Computed values

1. Si-N bond breaking by acid hydrolysis (H3O⁺, aqueous) in the Si(CH3)3-NHSiH3 cluster model of SiCN, explicit solvation by 3 further H2O, 1 mol dm⁻³ etchant, by an associative mechanism: PBE0-D3(BJ)/SMD//B3LYP-D4 (remark: this method missed its lab check; in ωB97M-V/SMD it lies below a neighboring minimum, so is no barrier from that side) Gibbs energy of the Si–N cleavage transition state (TS2) at 25 °C measured from the reactants at infinite separation 32.5 kJ mol⁻¹
2. amorphous oxide of In and Ga in the atomic ratio 1:2, O atom (bonded to 2 In and 1 Ga; 2.69 Å from the defect) at an O vacancy holding one H (charge +1; as H on metal; the missing O was bonded to 2 In and 1 Ga; nearest metals Ga at 1.9 Å, In at 2.2 Å, In at 2.4 Å, Ga at 3.0 Å and Ga at 3.4 Å): r²SCAN (remark: such values missed their lab check; a learned potential made the glass) electric quadrupole coupling constant C_Q of the O-17 nucleus 6.38 MHz, asymmetry parameter η of the electric field gradient tensor 0.33
3. InGaZnO4 in a low-density amorphous state at 4.75 g/cm³, In atom (bonded to 5 O; 3.10 Å from the defect) at interstitial H (charge -1; as H on metal; nearest metals Zn at 1.6 Å, In at 2.5 Å, Zn at 2.7 Å, Zn at 3.0 Å and In at 3.1 Å): HSE06 on r2SCAN geometries (remark: such values missed their lab check, which had only other elements; a learned potential made the glass; usually not the lowest form at this charge; includes a lasting rearrangement of the glass) indium-115 quadrupolar coupling C_Q -158 MHz
4. zircon-type HfSiO4, Va_Hf, charge -1, spin 1/2, about C1 symmetry, nucleus: Hf with 8 O at 1.97 to 2.36 Å, 2.36 Å from the atom with the most spin: PBEsol on HSE06 geometries (remark: this charge is never the stable one) spin-up minus spin-down electron count in the atom's Voronoi cell -0.007 electrons
5. interstitial Mo impurity in a-Si:H with hydrogen concentration of 10 at.%, charge state 0, ground-state site in each structural model, averaged over models: r²SCAN (remark: this method missed its lab check; a learned potential made the glass) NN distance around Mo 2.29 Å
6. CH3NHCH2/Cu(111): rev-vdW-DF2 nearest surface Cu distance from adsorbate C 2.03 Å, nearest surface Cu distance from adsorbate N 2.06 Å, C–H bond length in the adsorbate 1.10 Å, C–N bond length in the adsorbate 1.48 Å, N–H bond length in the adsorbate 1.03 Å
7. interstitial H near the interface of SiO2 on the polar faces of 4H-SiC, 4.1 Å into the amorphous SiO2 from interface 2, the C face, (000-1), of 4H-SiC against SiO2, bonded to 1 O at charge +1, bonded to 1 Si at charge -1: r²SCAN (remark: one site in one model; a metastable level in HSE06; the same calculation in HSE06 missed its lab check) +1/0 CTL referenced to the 4H-SiC VBM 2.53 eV, 0/-1 CTL referenced to the 4H-SiC VBM 1.71 eV
8. second transition state in the aqueous cleavage of the Si-O bond of Si(OSiH3)2(SiH3)-OSiH3 (a cluster model of silicon's native oxide) by water, 3 further explicit waters, in pure water, associative path; at this point: Si-O breaks and H transfer: ωB97M-V/SMD//B3LYP-D4 bond order (Wiberg) of the Si–O linkage to the departing fragment 0.38, central Si atomic charge (IAO) 1.50 e, leaving-oxygen IAO charge -0.94 e
9. bare Mo(110), ordered monolayer of the amine C12H27N (R-NH2 → RNH2*, R = dodecyl): BEEF-vdW on rev-vdW-DF2 geometries (remark: not checked against measurements; a small difference, which magnifies errors) reaction energy ΔEr per molecule inserted into the monolayer (from 3.58 to 4.09 molecules/nm², negative if downhill) 0.1 eV, reaction energy ΔEr per molecule inserted into the monolayer (from 4.09 to 4.77 molecules/nm², negative if downhill) -2.3 eV
10. Ge(100)-(2×1), with one F on each dimer atom, etch step (*Ge)GeF3 + HF(g) → *GeH + GeF4(g) (HF breaking the last Ge-Ge back bond; once the site has reacted with 2 F2), 1.28 nm² cell: r2SCAN+rVV10 (remark: its k-points omit Γ, so the gap may be too wide; may include the relief of strain in an etched pit) vacuum-referenced energy of the slab's highest occupied state after reaction and desorption of any volatile product -7.30 eV, bottom of the slab's unoccupied states relative to vacuum at the end of the step, with any evolved gas removed -5.85 eV
11. gas-phase reaction Ag(dmap) → Ag + dmap, dmap: 1-dimethylamino-2-propoxo: CCSD(T)//PBE0-D3(BJ) (remark: not checked against measurements) reaction enthalpy for bond cleavage at 298 K 234.6 kJ mol⁻¹
12. Si(100)-(2×1), with one F on each dimer atom, etch step F2(g) → F (on a further Si and a further Si) + F (on a further Si), with the surface's Si-Si parted (the first reaction of F2 near the Si-Ge back bond of (*Ge)SiF3; once the site has reacted with 2 F2; Ge in place of two of the site's Si neighbours), 1.18 nm² cell: RPBE//r2SCAN+rVV10 (remark: not checked against measurements) energy of adsorption before the reaction step (negative if bound) 0.14 eV, reaction energy from the separated reactants to the product -4.74 eV
13. adsorbed BOC(CF3)(CHC(CF3)(O)) on Rh(211): rev-vdW-DF2 nearest surface Rh distance from adsorbate B 2.18 Å, nearest surface Rh distance from adsorbate C 2.10 Å, nearest surface Rh distance from adsorbate O 2.14 Å, B–O bond length in the adsorbate 1.38 Å, maximum O–C bond distance in the adsorbate 1.43 Å, maximum C–C bond distance in the adsorbate 1.54 Å
14. an isolated pair of neutral Cl and Bi atoms, lowest electronic state found, classical scattering by the repulsive part of the potential, by centre-of-mass energy: scalar-relativistic PBE0 (remark: not checked against measurements) elastic momentum-transfer cross section Qm at 100 eV 4.83 Å², elastic momentum-transfer cross section Qm at 300 eV 2.93 Å², elastic momentum-transfer cross section Qm at 1000 eV 1.55 Å², elastic momentum-transfer cross section Qm at 3000 eV 0.787 Å²
15. gas-phase dissociative electron attachment e⁻ + AcOtBu → (CH3)3COC(O)CH2⁻ + H, parent molecule: tert-butyl acetate: ωB97M-V//ωB97X-D3(BJ) (remark: not checked against measurements) thermochemical reaction threshold ΔE(0 K) 2.52 eV
16. Cu2O(100) with 5.6 bridging OH per nm² (a model of copper's native oxide), tetrakis(dimethylamido)hafnium adsorbed on a full inhibitor layer of aniline (bound by aniline + OH* → C6H6N* + H2O; 4.2 per nm²), less one molecule per cell,, 1.43 nm² cell: optB88-vdW//r2SCAN+rVV10 (remark: not checked against measurements) ΔE_ads for the molecularly adsorbed state (negative = stable) -1.17 eV